{"formula": "amorphous HfO2", "case": "reaction Hf-O + CH3OH → Hf-OCH3 + H-O of one molecule with one Hf-O bond, at one 2.2 Å bond picked as typical, with the attacked Hf bonded to 8 O, and the leaving O to 3 Hf at angles of 103° and 144° to the bond", "xc": "PBE0-D3(BJ) on r2SCAN+rVV10 geometries", "remark": "a learned potential made the glass", "calculated gap of the cell at Γ (before the molecule comes) [eV]": 6.33, "calculated gap of the cell at Γ (with the molecule beside it, before it reacts) [eV]": 6.25}
{"formula": "gas-phase dissociation i-C3F7OCH3 → CH3OCFCF3 + CF3", "case": "parent molecule: heptafluoroisopropyl methyl ether", "xc": "r2SCAN-D4//ωB97X-D3(BJ)", "remark": "not checked against measurements", "bond dissociation energy at 0 K [eV]": 3.42}
{"formula": "wurtzite-structure GaN with 41.7% of its cation sites occupied by Y", "case": "σ = 0, single SQS configuration, Ga28Y20N48", "xc": "DFT (r2SCAN)", "remark": "not checked against measurements", "lattice constant a [Å]": 3.466, "lattice constant c [Å]": 5.341}
{"formula": "anatase (TiO2)", "case": "substitutional Cu impurity at the Ti site (Cu_Ti), lowest formation energy configuration for each q", "xc": "hybrid DFT (HSE06)", "remark": "an unsure charge correction; the supercell may bias an open shell's anisotropy; not checked against measurements", "change in formation energy at a hydrostatic volume change of +1.5% (charge -1, Fermi level at the valence band top) [meV]": 9, "change in formation energy at +2% biaxial strain in the (001) plane (charge -1, Fermi level at the valence band top) [meV]": -126, "change in formation energy at +1% strain under uniaxial stress along [100] (charge -1, Fermi level at the valence band top) [meV]": -24}